Calculated properties

According to r2SCAN shifted to the HSE06 gap, Li2Pb9P12O40 (space group P-1) has an onset of direct absorption at 1 per μm of 5.45 eV, a calculated onset above band gap of 0.17 eV, an onset of direct absorption at 10 per μm of 6.10 eV, a direct absorption at 589 nm of 0.00 per μm and an efficiency of an ideal solar cell 0.5 μm thick by direct absorption of 0.0 %.
At the r²SCAN level, RhPdPt4 (space group Fddd) shows a states at Fermi level with spin-orbit coupling of 1.52 per eV per atom.
At the r²SCAN level, Ga4Cu9Sr (space group I4/mcm) shows a colour CIELAB (L*) of 81, a colour CIELAB (a*) of -3, a colour CIELAB (b*) of -1 and a colour CIELAB (C*) of 3.
According to r2SCAN+U, Cr4O9P2 (space group P21/c) has a mean Bader basin volume (Cr) of 11.2 Å³, a mean Bader basin volume (P) of 2.8 Å³ and a mean Bader basin volume (O) of 13.7 Å³.